Simulation summary

| compound | symmetry | case | method | remark | mean NN distance [Å] | slab thickness between the outermost nuclei [Å] | shortest interatomic distance d_min [Å] |
|---|---|---|---|---|---|---|---|
| orthorhombic SrAuAg(110) surface | No. 62 | 4.0 Å thick film | r2SCAN meta-GGA | - | 2.908 | 2.803 | 2.787 |
| tetragonal VPd7(100) surface | No. 139 | 9.7 Å thick film | r2SCAN meta-GGA | doubtful | 2.653 | 7.880 | 2.568 |